First-principles data

PET-OMat-S (machine-learned potential) run on GaInAs2 in Pmc21 finished: volume = 27 Å^3/atom
EAM (force field) run on AlCuNiZr in F-43m finished: volume = 15 Å^3/atom
HISS run on V2OF4 in C2/c finished: volume = 12 Å^3/atom
MACE-MPA-0 (machine-learned potential) run on Pd2PtAl in P4/mmm finished: volume = 15 Å^3/atom
revTPSS run on Sn3C5 in P-43m finished: volume = 13 Å^3/atom
DFT (r2SCAN) run on In2Ba4O in I41/amd finished: volume = 33 Å^3/atom
DFT (r2SCAN) run on UHf3N4 in Pm-3m finished: volume = 12 Å^3/atom
PET-MAD-S 1.6 (machine-learned potential) run on MoWNb in I4mm finished: volume = 17 Å^3/atom